Simulation summary

MgCdCoAs2O8 (P1)
functional: DFT-PBEsol
mean nearest-neighbour (NN) distance of cadmium for a coordination number of 5: 2.257 Å